When SnPbS2 (P-3m1, trigonal) is calculated with r2SCAN+rVV10, the DOS near E_F (about ±0.4 eV) is 0.090 states/eV per atom.

When InScO2 (C2/m, monoclinic) is calculated with r²SCAN, the DOS near E_F (about ±0.4 eV) is 0.297 states/eV per atom and the Γ-point frequency of the computational cell's topmost phonon branch is 603.5 cm⁻¹.

We ran r2SCAN+rVV10 on Mn2AsPSe8 (P-1) and found that its DOS near E_F (about ±0.4 eV) is 0.276 states/eV per atom, its spin polarization P close to the Fermi level is 8.01 %, its Γ-point frequency of the computational cell's topmost phonon branch is 337.3 cm⁻¹, its largest atomic spin magnetic moment is 3.089 μB and its mixing enthalpy with respect to C2/m MnAsSe4 and C2/m MnPSe4 is 1.490 meV per atom.

We ran BEEF-vdW on AgInTeSe (P1) and found that its DOS near E_F (about ±0.4 eV) is 0.397 states/eV per atom and its mixing enthalpy with respect to R-3m AgInSe2 and R-3m AgInTe2 is 7.810 meV per atom.

We ran PBEsol on Y6CoO12 (R-3) (on the lattice of Sc6CoO12) and found that its DOS near E_F (about ±0.4 eV) is 0.459 states/eV per atom, its spin polarization P close to the Fermi level is -52.32 % and its largest atomic spin magnetic moment is 1.371 μB.

When A15 Nb3Sn (Pm-3n) is calculated with PBEsol, the DOS near E_F (about ±0.4 eV) is 1.181 states/eV per atom and the Γ-point frequency of the computational cell's topmost phonon branch is 205.6 cm⁻¹.

We ran r²SCAN on BaMnSnSb (Cmcm) and found that its DOS near E_F (about ±0.4 eV) is 0.480 states/eV per atom, its spin polarization P close to the Fermi level is -19.40 % and its largest atomic spin magnetic moment is 4.216 μB.

When Au2PbSb2 (C2/m, monoclinic) is calculated with HSE06, the DOS near E_F (about ±0.4 eV) is 0.399 states/eV per atom.

When NbWRuNi (P-1, triclinic) is calculated with HSE06, the DOS near E_F (about ±0.4 eV) is 0.575 states/eV per atom.

When FeCo2Ni5 (P2/m, monoclinic) is calculated with optB88-vdW, the DOS near E_F (about ±0.4 eV) is 1.206 states/eV per atom, the spin polarization P close to the Fermi level is -58.96 % and the largest atomic spin magnetic moment is 2.604 μB.

When CdPbSb2 (I-42d, tetragonal) is calculated with PBEsol, the DOS near E_F (about ±0.4 eV) is 0.199 states/eV per atom and the Γ-point frequency of the computational cell's topmost phonon branch is 160.1 cm⁻¹.

When Sn7Si9 (R3m, rhombohedral) is calculated with SG4, the DOS near E_F (about ±0.4 eV) is 0.163 states/eV per atom.

We ran HISS on Ti8CN (Fm-3m, cubic) and found that its DOS near E_F (about ±0.4 eV) is 0.872 states/eV per atom, its Voigt–Reuss–Hill shear modulus is 74.30 GPa, its VRH Young's modulus is 195.9 GPa, its Γ-point frequency of the computational cell's topmost phonon branch is 616.6 cm⁻¹, its mixing enthalpy with respect to Pm-3m Ti4N and Pm-3m Ti4C is -6.108 meV per atom and its isotropic Poisson ratio (VRH) is 0.318.

When CaCdSi (Cmcm, orthorhombic) is calculated with HSE06, the DOS near E_F (about ±0.4 eV) is 0.121 states/eV per atom.

When ZnPbAsSb (Cc) is calculated with r2SCAN+rVV10, the DOS near E_F (about ±0.4 eV) is 0.111 states/eV per atom.

We ran BEEF-vdW on PtRh (R-3m, rhombohedral) and found that its DOS near E_F (about ±0.4 eV) is 1.694 states/eV per atom.

When Ti3SiN2 (P6_3/mmc, hexagonal) is calculated with rev-vdW-DF2, the DOS near E_F (about ±0.4 eV) is 0.404 states/eV per atom.

We ran rVV10 on V4Te7Se (P3m1, trigonal) (remark: doubtful: the cells may differ in a second way, such as a distortion that only some of them made, so their differences needn't come from the stated change) and found that its DOS near E_F (about ±0.4 eV) is 0.728 states/eV per atom and its Γ-point frequency of the computational cell's topmost phonon branch is 282.2 cm⁻¹.

We ran OFR2 on Ca2Pd4SiGeAs2 (Amm2) and found that its DOS near E_F (about ±0.4 eV) is 0.462 states/eV per atom and its mixing enthalpy with respect to I4mm CaPd2SiAs and I4mm CaPd2GeAs is -0.483 meV per atom.

When NiCu4 (I4/m, tetragonal) is calculated with BEEF-vdW, the DOS near E_F (about ±0.4 eV) is 0.557 states/eV per atom.

When LaMnSi3 (Fmm2, orthorhombic) is calculated with PBEsol (remark: doubtful: it relaxed to a cell whose proportions differ from the given one's by over 8%), the DOS near E_F (about ±0.4 eV) is 0.682 states/eV per atom.

We ran PBEsol on Sr2Ni4SiGe3 (Amm2, orthorhombic) and found that its DOS near E_F (about ±0.4 eV) is 0.641 states/eV per atom, its Voigt–Reuss–Hill shear modulus is 42.81 GPa, its VRH Young's modulus is 109.5 GPa, its Γ-point frequency of the computational cell's topmost phonon branch is 349.8 cm⁻¹, its mixing enthalpy with respect to I4/mmm SrNi2Si2 and I4/mmm SrNi2Ge2 is -1.727 meV per atom and its isotropic Poisson ratio (VRH) is 0.279.

When LaPtSi (Fdd2, orthorhombic) is calculated with r2SCAN+rVV10, the DOS near E_F (about ±0.4 eV) is 0.614 states/eV per atom.

We ran WC on TiNbN (P4/nmm) and found that its DOS near E_F (about ±0.4 eV) is 0.584 states/eV per atom.

We ran HSE06 on Nb3Si2 (P4/mbm, tetragonal) and found that its DOS near E_F (about ±0.4 eV) is 0.438 states/eV per atom.

We ran PBEsol on Nb4VZn (Amm2, orthorhombic) and found that its DOS near E_F (about ±0.4 eV) is 1.062 states/eV per atom, its Voigt–Reuss–Hill shear modulus is 48.87 GPa, its VRH Young's modulus is 134.2 GPa, its Γ-point frequency of the computational cell's topmost phonon branch is 241.7 cm⁻¹, its mixing enthalpy with respect to Cmmm V5Zn and Cmmm Nb5Zn is 26.40 meV per atom and its isotropic Poisson ratio (VRH) is 0.373.

We ran r²SCAN on NbO2 (C2/m, monoclinic) and found that its DOS near E_F (about ±0.4 eV) is 0.413 states/eV per atom.

When InZr4Cu (P4/mmm, tetragonal) is calculated with PBEsol, the DOS near E_F (about ±0.4 eV) is 0.847 states/eV per atom and the Γ-point frequency of the computational cell's topmost phonon branch is 208.3 cm⁻¹.

We ran r²SCAN on Hf5ZrGa3O3 (Cm, monoclinic) and found that its DOS near E_F (about ±0.4 eV) is 0.616 states/eV per atom, its Γ-point frequency of the computational cell's topmost phonon branch is 447.5 cm⁻¹ and its mixing enthalpy with respect to R3m Hf2GaO and R3m Zr2GaO is -2.346 meV per atom.

We ran PBEsol on InTaSe4 (P2/c) and found that its DOS near E_F (about ±0.4 eV) is 0.231 states/eV per atom.

When LaCoO3 (R-3c) is calculated with optB88-vdW, the DOS near E_F (about ±0.4 eV) is 0.572 states/eV per atom.

We ran r²SCAN on Y4PbGe7 (Cm) (remark: doubtful) and found that its DOS near E_F (about ±0.4 eV) is 0.396 states/eV per atom.